DFT results

Calculations on a free-standing (010) film of 6 cation layers cut from polar orthorhombic (Pca21) ZrO2 (polar axis c, with 4 H2O taken up on each face per 27 Å² cell) with HSE06 on r2SCAN+rVV10 geometries (remark: not checked against measurements; some molecules are loosely bound and turn easily; sensitive to the arrangement of H; the k-mesh can miss a band edge) yield an ionisation potential averaged over the two faces of 8.70 eV and an EA (average of both surfaces) of 3.08 eV.

Calculations on the reaction Si(tfac)4* + 4 H* (on O) → Si vacancy holding 4 H + Si(tfac)4(g) (tfac = trifluoroacetylacetonate) at a top Si atom (originally bonded to 4 O) on a-SiO2 carrying 1.4 free OH nm⁻² (lateral cell area of 1.45 nm²) with RPBE//r2SCAN+rVV10 (remark: not checked against measurements; a state may be metastable; another Si also takes a fifth neighbour, which the equation doesn't show; crowded by its periodic images; one patch of a glass that a learned potential made; the site is in a strained three-membered ring; the surface is metastable, as it has a lower form) yield a ΔE_des of the etch product of 0.14 eV.

Calculations on Hf on Y's site next to N on O's site in cubic Y2O3 [Ia-3] (charge +1, spin 1/2, on the Y site with 6 O at a mean 2.28 Å, about C1 symmetry, nucleus: O with 1 Hf at 2.17 Å and 3 Y at 2.30 to 2.33 Å, 2.77 Å from the atom with the most spin) with DD-PBE0 on HSE06 geometries yield a ¹⁷O hyperfine coupling (Axx + Ayy + Azz)/3 of -9.94 MHz, a ¹⁷O anisotropic HFCC A_aniso (A∥ = A_iso + 2A_aniso) of -6.45 MHz, a ¹⁷O nuclear quadrupole coupling e²Qq/h of 1.25 MHz and a spin density integrated over the atom's Voronoi cell of 0.037 electrons.

Calculations on the reaction I(g) → I(surface) on aluminum (100) surface, bare before adsorption, with 0.8 × 10¹⁴ I atoms/cm² adsorbed (lateral cell area of 1.27 nm²) with rev-vdW-DF2//r2SCAN+rVV10 (remark: r2SCAN+rVV10 missed its lab check) yield a mean energy change of the reaction on going from zero to this coverage of -2.46 eV.

With RPBE//rev-vdW-DF2, we obtain for the elementary step HCHO* → CH2* + O* on Ir(111) precovered with 1.9 cyclopentadienyl groups per nm² (simulation cell of 1.61 nm² in the surface plane) (remark: an adsorbed state may be short-lived; the layer has a lower arrangement that the search missed) an ETS − E(separately adsorbed products) of 1.02 eV.

With PBEsol on rescaled r2SCAN geometries, we obtain for a free-standing 2.23 nm thick (0001) film of Re [P63/mmc] (10 atomic layers) (remark: this method missed its lab check on elements' work functions) an electron work function of 5.03 eV.

With LC-ωPBE-D3(BJ)/SMD//B3LYP-D4 with no outer waters, we obtain for the aqueous conversion of [Mg(C3H2O4)(OH)(H2O)3]⁻ (octahedral, singlet, ligand bound by 2 carboxyl O) to [Mg(C3H2O4)(OH)(H2O)2]⁻ (trigonal bipyramidal, singlet, ligand bound by 2 carboxyl O) (balanced by liquid water; ligand, in any protonation state: malonate) (remark: not checked against measurements) a ΔG°(25 °C) of -8.0 kJ mol⁻¹.

Calculations on the S_O defect in ordered Hf0.5Zr0.5O2 [Pc] (O position, neighbour shell 2 Hf + 1 Zr averaging 2.11 Å, spin moment 1 μB at q = +1, 0 μB at q = 0) with HISS (remark: one charge is never the lowest (negative U); such values missed their lab check) yield an energy released on relaxing charge state +1 from the equilibrium geometry of charge state 0 to its own of 1.00 eV, a Huang–Rhys factor in charge state +1, starting from the geometry of charge state 0 of 28, an effective phonon energy ħΩ in charge state +1, along the +1/0 configuration coordinate of 30 meV, an energy released on relaxing charge state 0 from the equilibrium geometry of charge state +1 to its own of 1.07 eV, a Huang–Rhys factor in charge state 0, starting from the geometry of charge state +1 of 30 and an effective phonon energy ħΩ in charge state 0, along the +1/0 configuration coordinate of 30 meV.

Calculations on the (10-10) surface of SiC [P63mc] (wurtzite structure, 18.6 Å slab, relaxed in the 1×1 cell, cut between atomic planes 1.77 Å apart, with Si and C outermost on both sides, for the Si atom 0.72 Å below the outermost atom) with r²SCAN yield an out-of-plane displacement Δz from the bulk site (positive outward) of 0.07 Å, a lateral displacement relative to the bulk-terminated position of 0.06 Å, a QTAIM atomic charge of 2.82 e and a d_min(Si-C) of 1.816 Å.

Calculations on an extra Ir atom in amorphous GeS2 (charge +1, Fermi level at mid-gap, mean over cells' lowest sites) with r²SCAN (remark: not checked against measurements; a learned potential made the glass; the guest binds to a flaw of the glass in some cells; the glass settled further in some cells) yield an E_sol vs. bulk Ir of 0.46 eV and a solution energy relative to an isolated Ir atom of -6.64 eV.

With HSE06 on r2SCAN geometries, we obtain for an O atom (neighbours Ga at 1.91 Å (which has 4 O), Ga at 1.94 Å (5 O), Ga at 2.04 Å (5 O), In at 2.51 Å (6 O); 2.64 Å from the defect) at an O vacancy holding one H (charge +1; as H on metal; the missing O was bonded to 2 Ga; nearest metals Ga at 1.8 Å, Ga at 2.4 Å, Zn at 2.7 Å, Ga at 2.9 Å and Zn at 3.0 Å) in amorphous In-Ga-Zn oxide (In:Ga:Zn = 1:4:1) (remark: such values missed their lab check; a learned potential made the glass) a ¹⁷O quadrupolar coupling constant C_Q of 3.98 MHz and an asymmetry parameter η of the electric field gradient tensor of 0.79.

Calculations on the band of the rock of CH3 bonded to N (mixed with the antisymmetric deformation of CH3 bonded to N; the highest in wavenumber of 3 such; 3 modes per cell) at the reacting site after the step Ge-H* + Hf(NMe2)4 → Ge-Hf(NMe2)3* + HNMe2 on Ge(111) slab with a single H atom adsorbed on every top-layer atom (lateral cell size 1.2 nm²) with PBEsol (remark: the product may have lower forms) yield an ω_harm (intensity-weighted mean) of 1246 cm⁻¹.

With LAK on r2SCAN geometries, we obtain for an O atom (bonded to 1 Ga and 2 Zn at 1.82 to 1.90 Å) in gallium zinc oxide (amorphous, 1 Ga per 5 Zn) (non-defective cell, melt-quench realization 6) (remark: such values missed their lab check; a learned potential made the glass) a ¹⁷O quadrupolar coupling constant C_Q of 3.88 MHz.

With r2SCAN+rVV10, we obtain for a shorted metal-ferroelectric-metal structure of Pca2_1 Hf0.5Zr0.5O2(001) with N-terminated TiN(111) as top and bottom electrodes (tFE = 10 cation layers, ordered cations, B1-TiN strained to the FE lattice, abrupt monodomain model, P vs. cubic fluorite) (remark: not checked against measurements; an electrode reconstructed) an out-of-plane electric field in the film (negative when opposite to the polarization) of 7.4 MV/cm.

With r²SCAN, we obtain for an In atom (bonded to 4 O; 3.25 Å from the defect) at an O vacancy holding one H (charge -1; as H on metal; the missing O was bonded to 1 In, 1 Ga and 2 Zn; nearest metals Ga at 1.9 Å, Zn at 2.1 Å, In at 2.4 Å, Zn at 2.6 Å and In at 3.3 Å) in amorphous phase of In-Ga-Zn-O with 1:1:4 cation stoichiometry (remark: such values missed their lab check, which had only other elements; a learned potential made the glass; it may ionize in a larger cell; metals trap two of the electrons, and in HSE06 such forms are almost never as stable as charge +1; the sign means little, as η is near 1) a ¹¹⁵In quadrupole coupling C_Q (eQV_zz/h) of 111 MHz and an asymmetry parameter η of the electric field gradient tensor of 0.92.

Calculations on an O atom (bonded to 3 Ga; to 2 Ga without the defect; 3.27 Å from the defect) at an O vacancy holding two H (charge 0; as two H on metals; the missing O was bonded to 3 Ga; nearest metals Ga at 1.6 Å, Ga at 2.0 Å, Ga at 2.1 Å, Ga at 3.0 Å and Ga at 3.6 Å) in am-Ga2O3 with r²SCAN (remark: such values missed their lab check; a learned potential made the glass) yield a ¹⁷O quadrupolar coupling constant C_Q of 4.65 MHz and an asymmetry parameter η of the electric field gradient tensor of 0.89.